Calculated properties

Within r2SCAN+rVV10, half-Heusler MnPtSn is found to have a mass per unit volume of 10.38 g/cm3, an energy relative to the most stable decomposition products of -33 meV per atom, a cohesion energy of 4.89 eV/atom and a DOS at the Fermi level of 0.56 per eV per atom.
Within DFT-PBE, La3Ni2Zn6 (Immm) is found to have a mass per unit volume of 6.87 g/cm3, an energy relative to the most stable decomposition products of 66 meV per atom, a cohesion energy of 2.95 eV/atom and a DOS at the Fermi level of 0.66 per eV per atom.
Within r2SCAN+U, CsCoF4 (P4/mmm) is found to have a mass per unit volume of 4.49 g/cm3.
TiIrZnAl (F-43m) was studied in DFT-r2SCAN, where its mass per unit volume equals 9.64 g/cm3, its energy relative to the most stable decomposition products equals -3 meV per atom and its cohesion energy equals 4.96 eV/atom.
K2NiO3 (Cmcm) was studied in r2SCAN+U, where its mass per unit volume equals 2.90 g/cm3.
Within DFT-r2SCAN, YZrO2N (P63cm) is found to have a mass per unit volume of 5.39 g/cm3, an energy relative to the most stable decomposition products of -21 meV per atom and a cohesion energy of 7.22 eV/atom.
Within DFT-r2SCAN, Al2Si3O8F2 (Cm) is found to have a mass per unit volume of 2.64 g/cm3, an energy relative to the most stable decomposition products of 72 meV per atom and a cohesion energy of 6.24 eV/atom.
InP3 (R-3m) was studied in DFT-PBE, where its mass per unit volume equals 4.15 g/cm3, its cohesion energy equals 3.27 eV/atom and its DOS at the Fermi level equals 0.156 per eV per atom.
Within DFT-r2SCAN, WMoC (Pca21) is found to have a mass per unit volume of 13.00 g/cm3, an energy relative to the most stable decomposition products of 49 meV per atom, a cohesion energy of 7.15 eV/atom and a DOS at the Fermi level of 0.48 per eV per atom.
Within DFT-r2SCAN, Sc5OsPb3 (P63/mcm) is found to have a mass per unit volume of 8.36 g/cm3, an energy relative to the most stable decomposition products of 24 meV per atom, a cohesion energy of 4.61 eV/atom and a DOS at the Fermi level of 0.57 per eV per atom.
Within DFT-r2SCAN, GdAl2C2 (P-3m1) is found to have a mass per unit volume of 6.00 g/cm3, an energy relative to the most stable decomposition products of 9 meV per atom, a cohesion energy of 5.68 eV/atom and a DOS at the Fermi level of 0.22 per eV per atom.
MnOs(CN)2 (R-3m) was studied in DFT-r2SCAN, where its mass per unit volume equals 7.29 g/cm3, its energy relative to the most stable decomposition products equals 403 meV per atom, its cohesion energy equals 5.83 eV/atom and its DOS at the Fermi level equals 0.33 per eV per atom.
OsGaAl2 (P42/mnm) was studied in DFT-PBE, where its mass per unit volume equals 7.22 g/cm3 and its cohesion energy equals 4.85 eV/atom.
Within r2SCAN+D3, LiCl·6H2O (C2) is found to have a mass per unit volume of 1.66 g/cm3 and an energy relative to the most stable decomposition products of 26 meV per atom.
Within DFT-r2SCAN, Li3TaO4 (P2/c) is found to have a mass per unit volume of 5.93 g/cm3, an energy relative to the most stable decomposition products of -23 meV per atom and a cohesion energy of 5.71 eV/atom.
Within r2SCAN+rVV10, Li4SnS4 (I-42m) is found to have a mass per unit volume of 2.41 g/cm3, an energy relative to the most stable decomposition products of 89 meV per atom and a cohesion energy of 3.60 eV/atom. Experimentally, Li4SnS4 (orthorhombic, Pnma) has a density of 2.6 g/cm³ (100 K, X-ray density).
Sr3Cr4O7 (Cmmm) was studied in r2SCAN+U, where its mass per unit volume equals 5.06 g/cm3.
Within DFT-r2SCAN, AgCuS (Pnma) is found to have a mass per unit volume of 7.21 g/cm3, an energy relative to the most stable decomposition products of 83 meV per atom, a cohesion energy of 3.35 eV/atom and a DOS at the Fermi level of 0.02 per eV per atom. As measured, AgCuS (stromeyerite, Cmcm) has a density of 6.26 g/cm³ (calculated from X-ray cell).
NaCoH4 (Cmcm) was studied in DFT-r2SCAN, where its mass per unit volume equals 3.00 g/cm3, its energy relative to the most stable decomposition products equals 93 meV per atom and its cohesion energy equals 2.60 eV/atom.
Os2Ta8V2O7 (Cmmm) was studied in DFT-PBE, where its mass per unit volume equals 13.75 g/cm3, its energy relative to the most stable decomposition products equals 115 meV per atom, its cohesion energy equals 7.52 eV/atom and its DOS at the Fermi level equals 0.37 per eV per atom.
Ba2NdAlO5 (P21) was studied in DFT-HSE06, where its mass per unit volume equals 5.74 g/cm3 and its energy relative to the most stable decomposition products equals 13 meV per atom.
Within DFT-r2SCAN, NaO2 (Immm) is found to have a mass per unit volume of 2.38 g/cm3, an energy relative to the most stable decomposition products of 8 meV per atom and a cohesion energy of 3.10 eV/atom. When NaO2 (Fm-3m) is measured, the density is 2.2 g/cm³.
LiMnS2 (C2/m) was studied in DFT-r2SCAN, where its mass per unit volume equals 3.18 g/cm3, its energy relative to the most stable decomposition products equals -23 meV per atom and its cohesion energy equals 3.84 eV/atom.
Within r2SCAN+rVV10, La2InTe4Cl (Pbam) is found to have a mass per unit volume of 6.53 g/cm3, an energy relative to the most stable decomposition products of 44 meV per atom and a cohesion energy of 4.37 eV/atom.